| formula | functional | total energy change from the initial state [eV] |
|---|---|---|
| Si: silicon with 1 Pt and 3 H added, in charge state +1, structure 4675fd | PBEsol | -0.45 |